Ag_4/Si(100)-p(2×2), clean, asymmetric dimers, energetically best mounded or standing shape by r2SCAN+rVV10 (remark: may include a change of the surface itself) -> shortest Ag-Ag distance within the cluster 2.67 Å, shortest distance to a surface Si atom 2.42 Å, net Bader charge on the cluster -0.05 e, net Hirshfeld spin moment on the cluster 0.0 μB, adhesion energy against the free cluster frozen in this shape (positive if bound) 6.51 eV